First-principles data

At the HSE level, YSb3Te6 (space group P21/m, #11) shows a theoretical min. direct gap of 0.79 eV and a theoretical band gap with SOC of 0.52 eV.